First-principles data

Zn on In's site next to interstitial F in bixbyite In2O3 in Ia-3 (charge -1, spin 1/2, on the In site with 6 O at a mean 2.18 Å, about C1 symmetry, nucleus: O with 1 Zn at 2.01 Å and 2 In at 2.20 to 2.27 Å, with the most spin) was studied in r2SCAN on HSE06 geometries (remark: in a test radical the isotropic part was over 25% off the all-electron value), where its ¹⁷O isotropic hyperfine coupling constant equals -103 MHz and its anisotropic ¹⁷O hyperfine coupling constant b (A∥ = a + 2b) equals -122 MHz. the gas-phase dissociation Fe(CO)4(PF3)⁺ → Fe(CO)4⁺ + PF3 was studied in ωB97M-V//ωB97X-D3(BJ) (remark: not checked against measurements; far from the other functionals; the double hybrid and the other functionals disagree; a ground state's spin is unsure), where its fragmentation energy at 0 K equals 0.97 eV. Within PBEsol on HSE06 geometries, F on N's site next to In on Ga's site in wurtzite GaN in P63mc (charge +1, spin 1/2, about Cs symmetry, nucleus: N with 3 Ga at 1.92 Å and 1 In at 2.12 Å, 2.12 Å from the atom with the most spin) (remark: this charge is never the stable one) is found to have an a_iso(¹⁴N) of 22.9 MHz, a ¹⁴N anisotropic hyperfine constant b (A∥ = a + 2b) of 3.64 MHz, a quadrupolar coupling constant CQ for nitrogen-14 of -0.25 MHz and a N↑ − N↓ in the atom's Voronoi cell of 0.078 electrons. oxidation of the Si-Si bond of cluster-model SiGe, SiF3-Si(GeH3)3, by the HO2⁻ ion in water (3 further explicit waters, etchant at 1 mol/L, a second alternative to the lowest path found, multistep oxidation) was studied in ωB97M-V/SMD//B3LYP-D4 (remark: this method missed its lab check; rough, as a constrained structure stands in for a saddle), where its maximum Gibbs energy rise from the reactants or any minimum to a later transition state at 25 °C equals 82.6 kJ mol⁻¹. Within ωB97X-D3(BJ), the reactant-side minimum of the gas-phase abstraction V(N(CH3)2)4 + H = V(CH3NCH2)(N(CH3)2)3 + H2 (triplet) is found to have a ΔS(298 K, 1 bar) relative to separated reactants of -60.2 J/(mol K), a Hirshfeld charge of the first reactant fragment of -0.03 e and a sum of atomic spin populations over the first reactant of 1.04. Interstitial O diffusion in Ti3SiC2 in P6_3/mmc (at rest O takes a site of C and pushes that atom out, in the slowest direction, along [001]) was studied in RPBE + harmonic transition-state theory on rescaled r2SCAN geometries and vibrations (remark: not checked against measurements; the lowest interstitial has a host atom off its site, which may take a high barrier to reach; most of the impurity would be trapped at vacancies, so a measured diffusivity would be lower; reaching this path from the most stable site may cost more), where its log10 diffusivity (m²/s, T = 100 °C) equals -72.6, its log10 diffusivity (m²/s, T = 400 °C) equals -42.8, its log10 diffusivity (m²/s, T = 800 °C) equals -29.0, its Arrhenius activation energy Ea of diffusion at 400 °C equals 4.94 eV and its log₁₀ of the diffusivity prefactor in m²/s at 400 °C equals -5.8. substitutional Zn on an Si site near the amorphous SiO2/amorphous InGaZnO4 interface (1.1 Å into the amorphous SiO2 from interface 1, at a site bonded to 4 O) was studied in r2SCAN (remark: one site in one model; shallow levels aren't counted; includes a wider rearrangement of the stack), where its stable defect charge at EF − EV = 0, with EV that of a-InGaZnO4 equals 0.00 e and its stable charge state with the Fermi level at the conduction band minimum of a-InGaZnO4 equals -2 e. Within r2SCAN on HSE06 geometries, a Fe atom occupying a Ga lattice site next to a F atom occupying an O lattice site in monoclinic Ga2O3 (charge +1, spin 5/2, on the O site with 3 Ga at a mean 1.91 Å and the Ga site with 6 O at a mean 2.00 Å, about C1 symmetry, nucleus: F with 2 Ga at 1.92 to 2.20 Å and 1 Fe at 2.19 Å, part of the defect, 2.19 Å from the atom with the most spin) (remark: in a test radical the isotropic part was over 25% off the all-electron value) is found to have an isotropic ¹⁹F hyperfine coupling constant of 55.1 MHz and an axial component b of the fluorine-19 hyperfine interaction (A∥ = a_iso + 2b) of 15.8 MHz. Within r2SCAN+rVV10, NaCl-type AlN with silicon substituting for 4.17% of the cations and carbon for 4.17% of the anions (stress-free, one quasi-random Al46Si2C2N46 cell) is found to have an effective coordination number (ECN) of N of 6.0 and a d_mean(N), bond length of 2.018 Å. a perovskite BaZrO3 supercell of 8 formula units with 2 Ba replaced by Bi and another 1 Ba removed (lowest arrangement found, stress-free, space group P4mm, pseudocubic axes a ≤ b ≤ c) was studied in r2SCAN+rVV10 (remark: not checked against measurements; includes local shifts around the defects), where its average polar shift of Zr in the a direction equals 0.000 Å, its mean Zr polar displacement along the b axis equals 0.000 Å, its c component of the average Zr polar displacement equals 0.119 Å and its P_ionic from formal oxidation states equals 26.7 μC/cm2. C on Si's site next to C on Si's site in 4H-SiC in P63mc (4H polytype, charge +1, C1 symmetry, local vibrational mode: the 3rd highest of 5, mostly of atoms other than the defect's C and C, in a phonon gap) was studied in HSE06 at r2SCAN's lattice (remark: its lab check passed, but had no case like this), where its harmonic vibrational frequency equals 720 cm^-1. Within rev-vdW-DF2, the band of the bend of NH bonded to three Al (the 2nd highest in wavenumber of 4 such; one mode per cell) at the reacting site after the step N-H* + HfCl4 → N-HfCl3* + HCl on AlN(10-10), with one NH2 on each top Al and one H on each top N (0.9 nm² cell) (remark: not checked against measurements; the product may have lower forms) is found to have an absolute IR intensity A per cell (E-field perpendicular to the surface) of 4.7 km/mol. The reaction YCl3(NH3)* + 3 H* (on O) → Y vacancy holding 3 H + YCl3(NH3)(g) at a top Y atom (originally bonded to 5 O) on bare bixbyite Y2O3(111) surface (1.94 nm² cell) was studied in RPBE//r2SCAN+rVV10 (remark: not checked against measurements; a state may be metastable), where its E_des of the etch product equals 3.92 eV. H in an interstitial position next to the Te vacancy in zinc blende CdTe in F-43m (charge +1, C2v symmetry, local vibrational mode: the 3rd highest of 3, a bend or wag of H across its bonds to Cd and Cd) was studied in r2SCAN, where its kinetic energy distribution (KED) fraction for the H atom in the defect equals 1 and its displacement angle θ relative to ⟨110⟩ (defect H) equals 0 deg. A recoiling B atom in BN in F-43m (bonded to 4 N, 184-atom cell at 0 K, kicked along [-1 1 0.2], 43° from pointing at a bonded neighbour, on a line that passes 0.3 Å from the B atom 2.5 Å ahead) was studied in r2SCAN molecular dynamics (remark: not checked against measurements; from the kinematics of one head-on collision with a free atom), where its lowest Xe ion impact energy that can deliver the threshold recoil for any residual damage equals 398 eV and its minimum incident electron energy to transfer the threshold displacement energy (any surviving defect) equals 397 keV. An O atom (bonded to 1 Ga and 3 Zn; 3.14 Å from the defect) at interstitial H (charge -1; as H on metal; nearest metals Zn at 1.6 Å, Zn at 1.8 Å, Zn at 2.6 Å, Ga at 2.9 Å and Ga at 3.4 Å) in non-crystalline In–Ga–Zn oxide with [In]:[Ga]:[Zn] = 1:3:6 was studied in r2SCAN (remark: not checked against measurements; a learned potential made the glass; usually not the lowest form at this charge; includes a lasting rearrangement of the glass; without the cell's charged background, about 0.2 eV higher per unit of positive charge; with the core hole its sign may differ), where its ΔEB(O 1s, initial state) with respect to the pristine-film O average equals 0.62 eV and its initial-state ΔBE(O 1s) vs. the same atom without the defect equals 0.23 eV. Within r2SCAN, Sn diffusing by the vacancy mechanism in MoC in P-6m2 (on C's site, paired with a vacancy of C) is found to have a Bader atomic charge of tin in the transition-state configuration of 0.01 e, a m_Sn at the TS of 0 Bohr magnetons, a saddle-point relaxation volume of 20.1 Å³, a closest Sn-Mo contact in the saddle-point configuration of 2.41 Å and a closest Sn-C contact in the saddle-point configuration of 2.84 Å. the reaction Ti(N(CH3)2)Cl2* → TiCl2* + N(CH3)2* on Si/Ti-terminated Ti5Si3(0001) was studied in harmonic transition-state theory on optB88-vdW//rev-vdW-DF2 (remark: the same calculation in rev-vdW-DF2 missed its lab check on barriers; the program warned about an electronic state), where its log₁₀ of the forward rate constant kf (s⁻¹) at 200 °C equals 6.4, its log₁₀ of the forward rate constant kf (s⁻¹) at 300 °C equals 7.5, its log₁₀ of the forward rate constant kf (s⁻¹) at 400 °C equals 8.2 and its log10 of the reverse reaction rate per site in s⁻¹ at unit coverages and 300 °C equals 8.8. a regular C-C bond with an additional H near the polar 4H-SiC/SiO2 interface (model 4) (1.1 Å into the 4H-SiC from interface 1, the Si face, (0001), of 4H-SiC against SiO2) was studied in HSE06 (remark: one site in one model; this method missed its lab check), where its isotropic C-13 hyperfine parameter of the atom with the largest spin population, charge 0 equals 97.9 MHz. Sc on Mg's site next to Ti on Mg's site in MgO in Fm-3m (charge 0, spin 3/2, about C2v symmetry, nucleus: Sc with 6 O at 2.12 to 2.22 Å, part of the defect, 2.71 Å from the atom with the most spin) was studied in DD-PBE0 on HSE06 geometries, where its N↑ − N↓ in the atom's Voronoi cell equals 0.463 electrons. Within PBEsol + Landauer transport, interstitial H at the 52.2° Σ75 asymmetric GB in bcc Mo with (3 -4 0)/(2 -11 10) planes (site ranked 148 of 210 from the most stable by a learned potential, 0.67 solute atoms per nm²) (remark: the same calculation in r2SCAN missed its lab check on pure metals' clean boundaries) is found to have an added area-specific resistance vs. the undoped boundary of 0 fΩ m², a resistance–area product (RA) of 0.907 fΩ m², a mean electron reflectivity seen from the (3 -4 0) grain of 52.8 %, a mean electron reflectivity seen from the (2 -11 10) grain of 52.1 % and a specific Landauer conductance (per unit area) of 0.5783 ×10¹⁵ S/m². An Al atom occupying a Hf lattice site next to an Al atom occupying a Hf lattice site in m-HfO2 (net spin 1 μB at charge -1 and 0 μB at charge -2, in a metastable form at charge -1) was studied in HISS (remark: one charge is never the lowest (negative U)), where its configuration-coordinate difference ΔQ between the q = -1 and q = -2 equilibrium geometries equals 3.00 amu^½ Å and its maximum atomic displacement between charge states -1 and -2 equals 0.18 Å. a one-layer AlInSe2Te sheet isostructural with α-In2Se3, atomic layers Se-Al-Te-In-Se counted from the bottom (relaxed from a polar start, fourfold metal below and sixfold above) was studied in r2SCAN+rVV10 (remark: not checked against measurements; another form is lower than the polar one), where its vertical distance between the topmost and bottommost atoms equals 6.80 Å, its height of the middle anion above the metals' mean equals 0.290 Å, its vertical 2D polarization (up is positive) equals -12.55 pC/m and its electrostatic potential jump across the slab, top minus bottom vacuum equals -1.417 V. A Te atom occupying a Se lattice site in α-Bi2Se3 (on the 6c site with 3 Bi neighbours at a mean 2.85 Å) was studied in HSE06 (remark: this method missed its lab check), where its sole stable charge state equals 0.00 e. The reaction GaCH3* → Ga* + CH3* (decomposition of an adsorbed fragment; the group's CH3 moves to a surface Ge atom that is bonded to its site) bridging neighbouring atoms of two dimers in one row (Si and Si) on otherwise clean Si0.5Ge0.5(001)-2×1, strained to the lattice of Si (−2.0%) (2.36 nm² cell) was studied in RPBE//r2SCAN+rVV10 (remark: not checked against measurements; one random arrangement of the alloy; the reference surface relaxed to a lower form), where its reaction energy equals -0.43 eV. Within r2SCAN on HSE06 geometries, a Co atom occupying a Ga lattice site in zinc blende GaAs in F-43m (charge -1, spin 3/2, about Td symmetry, nucleus: Ga with 4 As at 2.45 to 2.46 Å, 6.94 Å from the atom with the most spin, mean of 12 alike) is found to have a N↑ − N↓ in the atom's Voronoi cell of 0.000 electrons. the transition state of the gas-phase reaction Ru(C2H5)Cp(CO)2 + Si(NH2)(OSiH3)3 → Ru(NHSi(OSiH3)3)Cp(CO)2 + C2H6 (singlet path, step 2 of 3; second reactant: a molecular model of an amino group on oxide; surface modeled: silicon oxynitride) was studied in ωB97X-D3(BJ), where its length of the Ru–C bond that is cleaved in the reaction equals 3.69 Å, its Ru-C Mayer bond order (bond broken by the reaction) equals 0.03, its length of the H–N bond that is cleaved in the reaction equals 2.85 Å, its H-N Mayer bond order (bond broken by the reaction) equals 0.00, its Ru–N distance (bond formed in the reaction) equals 2.60 Å and its MBO of the Ru–N bond that forms in the reaction equals 0.09. Within harmonic transition-state theory on rev-vdW-DF2, the transfer of one hydrogen atom from Si2H6* to the surface, leaving SiH3SiH2*, on CoSi(100) (Co/Si-terminated, 3.4 preadsorbed CO/nm²) (1.17 nm² cell) (remark: this method missed its lab check on clean surfaces' barriers; it may split as it lands; no saddle was found on the path) is found to have a log₁₀ of the forward rate constant kf (s⁻¹) at 200 °C of 13.0, a log₁₀ of the forward rate constant kf (s⁻¹) at 300 °C of 13.1 and a log₁₀ of the forward rate constant kf (s⁻¹) at 400 °C of 13.1. Within r2SCAN, Ta diffusing by the vacancy mechanism in TiB2 in P6/mmm (on Ti's site, paired with a vacancy of Ti) is found to have a Bader atomic charge of tantalum in the transition-state configuration of 1.43 e, a m_Ta at the TS of 0 Bohr magnetons, a saddle-point relaxation volume of 6.1 Å³, a closest Ta-B contact in the saddle-point configuration of 2.13 Å and a closest Ta-Ti contact in the saddle-point configuration of 2.66 Å. Within r2SCAN+rVV10, an isolated slab with 6 metal-atom layers built from bulk ferroelectric Pca21 Hf0.5Zr0.5O2 in the (100) orientation (polar axis c, Hf and Zr in alternate planes, at +3% biaxial strain, bare) (remark: not checked against measurements; it may have no barrier to the lower form; only metastable; the k-mesh can miss a band edge) is found to have an electron affinity of the P+ face measured from the bulk EC of 3.10 eV. Within r2SCAN, the In-doped (20-21)[1-210] symmetric tilt GB in hcp Ru (substituting for Ru 2.2 Å from the boundary plane, one solute atom per 0.72 nm²) (remark: this method missed its lab check) is found to have an E_seg relative to a substitutional site in bulk Ru (negative if bound) of -0.25 eV. Within r2SCAN, a Zn atom (bonded to 4 O and 1 H; to 4 O without the defect; 1.87 Å from the defect) at interstitial H (charge -1; as H on metal; nearest metals In at 1.8 Å, Zn at 1.9 Å, Zn at 2.1 Å, In at 2.9 Å and In at 2.9 Å) in amorphous In-Zn oxide (In:Zn = 1:2) (remark: not checked against measurements; a learned potential made the glass; usually not the lowest form at this charge; without the cell's charged background, about 0.2 eV higher per unit of positive charge; with the core hole its sign may differ) is found to have a ΔEB(Zn 1s, initial state) with respect to the pristine-film Zn average of -0.10 eV and an initial-state ΔBE(Zn 1s) vs. the same atom without the defect of 0.01 eV.